1. Pd2Ni3 [C2/m], (100) surface, 3.7 Å film: EAM (force field) surface energy γ 1.8 J m-2
2. HfSiC₂, (11-20)-oriented slab, approximately 10 Å thick, indexed in the ordered unit cell, with Ta on the outermost Hf sites: DFT (PBEsol) work function Φ 3.9 eV
3. KRbAu2 [Fm-3m], (110) surface, 14.5 Å film: DFT (PBE) surface energy γ 0.2 J m-2
4. Sn₂HfS₄Se₂ [#8]: PET-OMAD-S+D3(BJ) (machine-learned potential) VRH shear modulus G 25.57 GPa, VRH Young's modulus 64.05 GPa, ν_VRH 0.253
5. (100) ordered Ta₀.₅Nb₀.₅N surface [#44], film thickness 4.4 Å: DFT (PBEsol) surface energy γ 3.4 J m-2
6. RuCuAl4 [R-3m], neutral Cu-on-Ru antisite, 24-atom cell, from the pure elements: PET-OMAD-S (machine-learned potential) formation enthalpy 0.2 eV
7. ordered MoSe₀.₅Te₁.₅ [#156], neutral tellurium vacancy (VTe) (site 3 of 3), pure-element reservoirs, 24-atom supercell: AM05 (remark: doubtful: it includes the strain energy of another functional's geometry) formation enthalpy 2.9 eV
8. ordered W₀.₅Mo₀.₅Se₂ [#51], atomically thin sheet, 1L: optB88-vdW directionally averaged hole effective mass (harmonic mean) 0.563 m0